First-principles data

We ran r2SCAN ΔSCF on r2SCAN+rVV10 geometries on an F atom (bonded to Ti, and to Al of the surface; one of 3 alike) of intact adsorbed TiF4 on clean NiAl(110) slab (surface concentration Γ = 1.08 nm⁻²) (remark: its lab check passed, but had no case like this) and found that its E_B(F 1s) (E_F = 0, calibrated to one experimental line) is 685.18 eV.

When the technetium–lutetium neutral-atom pair in isolation (lowest state found, repulsive part of V(R), classical collision of moving Lu with stationary Tc, lab-frame projectile energy) is calculated with scalar-relativistic r2SCAN (remark: not checked against measurements), the cross-section for nuclear stopping at an energy of 279 eV is 587 eV Å², the cross-section for nuclear stopping at an energy of 836 eV is 1200 eV Å², the cross-section for nuclear stopping at an energy of 2787 eV is 2380 eV Å² and the cross-section for nuclear stopping at an energy of 8361 eV is 4040 eV Å².

When a Si dangling bond (backed by two N and one O) with added Br near the interface of SiO2 on Si3N4 (0.7 Å from interface 2 on the amorphous Si3N4 side) is calculated with r2SCAN (remark: one site in one model; shallow levels aren't counted; a lower structure may be missing), the most stable charge state over the full E_F range of the a-Si3N4 bandgap is 0.00 e.

When gaseous MgCl(NHMe) (name: chloro(methylamido)magnesium) is calculated with r2SCAN-D4//ωB97X-D3(BJ) (remark: not checked against measurements), the first vertical ionization energy is 8.17 eV, the adiabatic ionization energy is 7.88 eV, the vertical first electron affinity is 0.23 eV, the adiabatic electron affinity E_ea is 0.82 eV and the E(neutral) − E(anion) at the anion's equilibrium geometry is 1.46 eV.